With RPBE ΔSCF on r2SCAN+rVV10 geometries, we obtain for a surface Rh atom (bonded to 9 Rh, and to S of the adsorbate; 0.1 Å above the adsorbate-free surface's top heavy atom; one of 2 alike) beside intact adsorbed H2S on adsorbate-free Rh(111) (coverage 1.01 per nm²) (remark: at best metastable, as a reacted form is lower) a Rh 3d5/2 binding energy (referenced to the Fermi level, calibrated to one measured line) of 307.05 eV and a binding energy offset of the rhodium 3d5/2 photoemission peak from the substrate's own peak of -0.17 eV.